Relaxed structures from a DFT study of the etch step CCl4(g) → CCl3 (on 1 Si) + Cl (on 1 Si), where the CCl3 is held only through its Cl, with no bond from its C to the surface (CCl4 breaking its C-Cl bond) on bare 4H-SiC(11-20)

They can include metastable forms and reference structures, such as a clean host or a free molecule. Learned potentials proposed many of the starting structures, and made any amorphous part.

A slab (C57Cl4Si56), relaxed in r2SCAN+rVV10 with the first 48 atoms held:
117
Lattice="10.6518 0 0 0 10.0683 0 0 0 27.5" pbc="T T F"
C 5.323 3.176 6
C 10.648 3.176 6
C 0.009 8.21 6
C 5.334 8.21 6
C 3.58 0.685 6.093
C 8.906 0.686 6.093
C 1.751 5.72 6.093
C 7.077 5.72 6.093
Si 0.177 4.915 6.233
Si 5.503 4.915 6.233
Si 5.154 9.95 6.233
Si 10.48 9.95 6.233
Si 3.742 2.418 6.278
Si 9.068 2.418 6.278
Si 1.589 7.452 6.278
Si 6.915 7.453 6.278
Si 2.654 0.008 7.532
Si 7.98 0.009 7.532
C 0.896 0.635 7.545
C 6.222 0.635 7.545
Si 0.884 2.519 7.497
Si 6.21 2.519 7.497
Si 2.677 5.043 7.533
Si 8.003 5.043 7.533
C 4.435 5.669 7.545
C 9.761 5.669 7.545
Si 4.447 7.553 7.497
Si 9.773 7.553 7.497
C 2.646 3.164 7.559
C 7.971 3.164 7.559
C 2.685 8.198 7.559
C 8.011 8.198 7.559
C 3.536 0.614 9.109
C 8.862 0.615 9.109
Si 3.553 2.506 9.117
Si 8.879 2.507 9.117
C 0.009 3.133 9.095
C 5.335 3.133 9.095
Si 0.018 5.021 9.114
Si 5.344 5.021 9.114
C 1.795 5.648 9.109
C 7.121 5.649 9.109
Si 1.778 7.54 9.117
Si 7.104 7.542 9.118
C 5.322 8.167 9.095
C 10.648 8.167 9.095
Si 5.313 10.055 9.114
Si 10.639 10.055 9.114
C 0.887 0.617 10.643
C 6.21 0.615 10.646
Si 0.883 2.512 10.644
Si 6.209 2.509 10.643
C 2.66 3.144 10.645
C 7.985 3.145 10.644
Si 2.669 5.03 10.645
Si 7.994 5.032 10.647
C 4.446 5.651 10.646
C 9.772 5.652 10.646
Si 4.449 7.547 10.646
Si 9.773 7.547 10.645
C 2.671 8.177 10.644
C 7.997 8.177 10.648
Si 2.665 10.063 10.644
Si 7.986 10.064 10.642
C 3.542 0.614 12.175
C 8.861 0.613 12.176
Si 3.554 2.504 12.17
Si 8.878 2.506 12.17
C 0.008 3.133 12.194
C 5.334 3.134 12.194
Si 0.019 5.022 12.176
Si 5.346 5.022 12.178
C 1.796 5.648 12.183
C 7.121 5.65 12.185
Si 1.778 7.54 12.172
Si 7.101 7.542 12.18
C 5.321 8.166 12.194
C 10.647 8.168 12.196
Si 5.318 10.055 12.187
Si 10.639 10.056 12.17
Si 2.667 0.008 13.75
Si 7.975 0.008 13.75
C 0.91 0.635 13.73
C 2.648 3.166 13.728
C 7.968 3.168 13.727
C 9.76 5.671 13.747
C 2.685 8.195 13.727
C 8.004 8.193 13.747
C 6.215 0.626 13.75
Si 0.888 2.519 13.787
Si 6.212 2.504 13.777
Si 2.681 5.044 13.76
Si 7.998 5.047 13.764
C 4.441 5.662 13.753
Si 4.453 7.558 13.798
Si 9.767 7.555 13.793
Si 3.719 2.401 15.017
Si 9.08 2.43 14.994
Si 1.593 7.457 15.011
Si 6.908 7.456 15.048
Si 10.5 9.958 15.036
Si 0.181 4.92 15.053
Si 5.514 4.911 15.066
C 3.574 0.673 15.189
C 8.934 0.701 15.162
C 1.753 5.725 15.201
C 7.085 5.711 15.22
Si 5.194 9.977 15.156
C 0.007 3.182 15.288
C 5.316 3.155 15.297
C 0.007 8.216 15.299
C 5.323 8.207 15.287
Cl 6.2 0.904 17.085
Cl 8.049 8.582 17.406
C 6.8 9.539 18.231
Cl 5.433 8.578 18.697
Cl 7.522 0.299 19.595

A slab (C57Cl4Si56), relaxed in r2SCAN+rVV10 with the first 48 atoms held:
117
Lattice="10.6518 0 0 0 10.0683 0 0 0 27.5" pbc="T T F"
C 5.323 3.176 6
C 10.648 3.176 6
C 0.009 8.21 6
C 5.334 8.21 6
C 3.58 0.685 6.093
C 8.906 0.686 6.093
C 1.751 5.72 6.093
C 7.077 5.72 6.093
Si 0.177 4.915 6.233
Si 5.503 4.915 6.233
Si 5.154 9.95 6.233
Si 10.48 9.95 6.233
Si 3.742 2.418 6.278
Si 9.068 2.418 6.278
Si 1.589 7.452 6.278
Si 6.915 7.453 6.278
Si 2.654 0.008 7.532
Si 7.98 0.009 7.532
C 0.896 0.635 7.545
C 6.222 0.635 7.545
Si 0.884 2.519 7.497
Si 6.21 2.519 7.497
Si 2.677 5.043 7.533
Si 8.003 5.043 7.533
C 4.435 5.669 7.545
C 9.761 5.669 7.545
Si 4.447 7.553 7.497
Si 9.773 7.553 7.497
C 2.646 3.164 7.559
C 7.971 3.164 7.559
C 2.685 8.198 7.559
C 8.011 8.198 7.559
C 3.536 0.614 9.109
C 8.862 0.615 9.109
Si 3.553 2.506 9.117
Si 8.879 2.507 9.117
C 0.009 3.133 9.095
C 5.335 3.133 9.095
Si 0.018 5.021 9.114
Si 5.344 5.021 9.114
C 1.795 5.648 9.109
C 7.121 5.649 9.109
Si 1.778 7.54 9.117
Si 7.104 7.542 9.118
C 5.322 8.167 9.095
C 10.648 8.167 9.095
Si 5.313 10.055 9.114
Si 10.639 10.055 9.114
C 0.887 0.617 10.646
C 6.21 0.616 10.648
Si 0.884 2.511 10.644
Si 6.208 2.51 10.644
C 2.66 3.143 10.645
C 7.985 3.144 10.644
Si 2.669 5.03 10.645
Si 7.994 5.031 10.645
C 4.445 5.652 10.643
C 9.771 5.651 10.645
Si 4.448 7.548 10.644
Si 9.774 7.547 10.645
C 2.671 8.177 10.645
C 7.998 8.178 10.646
Si 2.665 10.064 10.648
Si 7.987 10.065 10.644
C 3.536 0.614 12.184
C 8.865 0.614 12.181
Si 3.553 2.505 12.173
Si 8.88 2.506 12.169
C 0.009 3.133 12.195
C 5.335 3.132 12.192
Si 0.019 5.021 12.174
Si 5.342 5.02 12.173
C 1.794 5.648 12.181
C 7.119 5.648 12.18
Si 1.778 7.542 12.173
Si 7.101 7.541 12.172
C 5.321 8.169 12.189
C 10.647 8.167 12.197
Si 5.315 10.058 12.189
Si 10.642 10.054 12.177
Si 7.973 0.007 13.749
C 2.644 3.162 13.732
C 7.971 3.164 13.727
C 4.432 5.67 13.737
C 9.76 5.669 13.744
C 2.685 8.199 13.73
C 8.007 8.196 13.736
Si 2.668 0.011 13.77
C 0.898 0.634 13.752
C 6.219 0.63 13.755
Si 0.886 2.517 13.792
Si 6.208 2.515 13.789
Si 2.678 5.041 13.757
Si 8.001 5.043 13.755
Si 4.449 7.555 13.786
Si 9.769 7.552 13.794
Si 3.739 2.414 15.013
Si 9.068 2.424 15.001
Si 5.501 4.919 15.046
Si 6.901 7.445 15.013
Si 1.591 7.454 15.008
Si 0.175 4.917 15.052
Si 10.479 9.946 15.058
Si 5.205 9.965 15.149
C 3.597 0.682 15.206
C 8.898 0.686 15.201
C 1.749 5.72 15.199
C 7.079 5.712 15.199
C 5.316 3.184 15.277
C 10.646 3.176 15.29
C 0.007 8.208 15.295
C 5.322 8.195 15.278
Cl 6.556 0.529 17.156
Cl 4.32 9.165 18.488
C 5.346 0.497 18.608
Cl 4.425 1.981 18.606
Cl 6.382 0.408 20.029

A slab (C57Cl4Si56), relaxed in r2SCAN+rVV10 with the first 48 atoms held:
117
Lattice="10.6518 0 0 0 10.0683 0 0 0 27.5" pbc="T T F"
C 5.323 3.176 6
C 10.648 3.176 6
C 0.009 8.21 6
C 5.334 8.21 6
C 3.58 0.685 6.093
C 8.906 0.686 6.093
C 1.751 5.72 6.093
C 7.077 5.72 6.093
Si 0.177 4.915 6.233
Si 5.503 4.915 6.233
Si 5.154 9.95 6.233
Si 10.48 9.95 6.233
Si 3.742 2.418 6.278
Si 9.068 2.418 6.278
Si 1.589 7.452 6.278
Si 6.915 7.453 6.278
Si 2.654 0.008 7.532
Si 7.98 0.009 7.532
C 0.896 0.635 7.545
C 6.222 0.635 7.545
Si 0.884 2.519 7.497
Si 6.21 2.519 7.497
Si 2.677 5.043 7.533
Si 8.003 5.043 7.533
C 4.435 5.669 7.545
C 9.761 5.669 7.545
Si 4.447 7.553 7.497
Si 9.773 7.553 7.497
C 2.646 3.164 7.559
C 7.971 3.164 7.559
C 2.685 8.198 7.559
C 8.011 8.198 7.559
C 3.536 0.614 9.109
C 8.862 0.615 9.109
Si 3.553 2.506 9.117
Si 8.879 2.507 9.117
C 0.009 3.133 9.095
C 5.335 3.133 9.095
Si 0.018 5.021 9.114
Si 5.344 5.021 9.114
C 1.795 5.648 9.109
C 7.121 5.649 9.109
Si 1.778 7.54 9.117
Si 7.104 7.542 9.118
C 5.322 8.167 9.095
C 10.648 8.167 9.095
Si 5.313 10.055 9.114
Si 10.639 10.055 9.114
C 0.886 0.617 10.644
C 6.211 0.616 10.648
Si 0.883 2.511 10.645
Si 6.208 2.51 10.644
C 2.659 3.144 10.644
C 7.985 3.144 10.645
Si 2.669 5.03 10.645
Si 7.994 5.03 10.645
C 4.446 5.652 10.645
C 9.771 5.651 10.645
Si 4.449 7.548 10.647
Si 9.774 7.546 10.645
C 2.672 8.177 10.645
C 7.998 8.177 10.646
Si 2.665 10.064 10.646
Si 7.987 10.065 10.644
C 3.539 0.614 12.179
C 8.861 0.612 12.179
Si 3.553 2.505 12.171
Si 8.878 2.504 12.171
C 0.007 3.132 12.194
C 5.335 3.133 12.192
Si 0.018 5.021 12.175
Si 5.344 5.021 12.174
C 1.794 5.649 12.181
C 7.121 5.648 12.182
Si 1.779 7.541 12.173
Si 7.103 7.54 12.173
C 5.324 8.169 12.197
C 10.648 8.167 12.195
Si 5.316 10.058 12.188
Si 10.639 10.055 12.174
C 0.903 0.634 13.74
C 2.642 3.165 13.727
C 7.971 3.163 13.732
C 4.434 5.671 13.743
C 9.761 5.668 13.745
C 2.687 8.198 13.731
C 8.011 8.194 13.734
Si 2.662 0.011 13.757
Si 7.979 0.007 13.757
C 6.22 0.632 13.759
Si 0.884 2.517 13.791
Si 6.209 2.514 13.789
Si 2.677 5.043 13.756
Si 8.003 5.04 13.758
Si 4.448 7.556 13.794
Si 9.773 7.551 13.794
Si 3.729 2.413 15.008
Si 9.073 2.413 15.002
Si 5.499 4.912 15.05
Si 6.913 7.447 15.013
Si 1.593 7.452 15.01
Si 10.489 9.947 15.048
Si 0.179 4.915 15.054
Si 5.181 9.98 15.131
C 3.576 0.683 15.196
C 8.92 0.682 15.185
C 1.753 5.718 15.2
C 7.076 5.712 15.204
C 5.31 3.174 15.277
C 10.649 3.177 15.294
C 0.012 8.208 15.291
C 5.337 8.213 15.287
Cl 6.192 0.151 17.4
Cl 7.469 2.806 17.935
C 6.292 1.651 18.522
Cl 4.699 2.357 18.64
Cl 6.804 0.995 20.073
